DFT results

In₃GaTe₄ (P3m1, trigonal), (0001) in-plane biaxial strain of -3%, no out-of-plane cell relaxation by TASK → me* 0.40 m_e
KLaHf₂O₆ (I-42m, tetragonal) by MACE-MPA-0+D3(BJ) (machine-learned potential) → mean atomic volume 13.6 Å³/atom
V2RuCoSi2 (R-3m), -1% biaxial strain in the (0001) plane by PBEsol → DOS near EF (about ±0.2 eV) 0.924 states/eV per atom, strain energy 1.692 meV/atom, mean in-plane stress σ∥ (positive = tensile) -1.986 GPa
MnFePtPd5 (Pmmm) by PBE → D_calc 11.69 g/cm3, average nearest-neighbor distance 2.744 Å, unit-cell parameter a 3.916 Å, cell length b 5.513 Å, c lattice constant 5.515 Å, average distance from the Pd site to its 12 nearest neighbors 2.761 Å